DFT results

Q: What does r2SCAN+SOC give for antimony substituting for tellurium (SbTe) in Ba2GeTe2F2 (P-4m2, #115) (1 in 8) (remark: doubtful: it includes the strain energy of another functional's geometry)?
A: The substitution energy is 1.32 eV.

Q: What does PBEsol give for In2GeSTe2 (P3m1)?
A: The elastic tensor component C33 is 58.83 GPa, the elastic tensor component C44 is 14.25 GPa, the polycrystalline Poisson's ratio ν (Hill average) is 0.365, the isotropic aggregate VP is 3.341 km/s, the shear sound speed (polycrystalline) is 1.542 km/s and the Debye temperature from elastic wave velocities is 175.5 K.